Simulation summary

bare Cu(111), adsorbed product of the step SiHMe3 → SiMe3* + H*, coverage 1.14 per nm² by r2SCAN on r2SCAN+rVV10 geometries (remark: the product may have lower forms) -> Φ (with adsorbate) 4.30 eV
bare Pt(111) slab, reacted SiHMe3 (split into C3H9Si (on Pt) and H (on Pt)), surface coverage 0.94 nm⁻² by r2SCAN on r2SCAN+rVV10 geometries (remark: other products may be lower) -> Φ (with adsorbate) 5.14 eV
Mo(110), with half a layer of O in threefold hollows (2×1), intact adsorbed WCl5, coverage 0.89 per nm² by r2SCAN on r2SCAN+rVV10 geometries (remark: partly dissociated, with a bond stretched by over 18%; at best metastable, as a reacted form is lower) -> Φ (with adsorbate) 5.68 eV
bare Ti(0001) slab, reacted HCOOH (split into CHO2 (on Ti) and H (on Ti)), surface coverage 0.84 nm⁻² by r2SCAN on r2SCAN+rVV10 geometries (remark: other products may be lower) -> Φ (with adsorbate) 4.19 eV
Ir(111)-(2×2)-O (θ = 1/4, fcc sites), intact adsorbed Ti(OMe)4, surface coverage 0.98 nm⁻² by r2SCAN on r2SCAN+rVV10 geometries (remark: a bond of the surface opens) -> Φ (with adsorbate) 4.31 eV
TiN(100) (clean surface), intact adsorbed SiI4, surface coverage 0.86 nm⁻² by r2SCAN on r2SCAN+rVV10 geometries (remark: partly dissociated, with a bond stretched by over 18%; at best metastable, as a reacted form is lower) -> Φ (with adsorbate) 4.86 eV
bare C54-TiSi2(001), reacted WCl6 (split into Cl3W (on Si and Ti) and 3 × Cl (on Ti)), coverage 0.64 per nm² by r2SCAN on r2SCAN+rVV10 geometries (remark: the thin slab distorts; the surface is metastable, as it has a lower form; other products may be lower) -> Φ (with adsorbate) 5.22 eV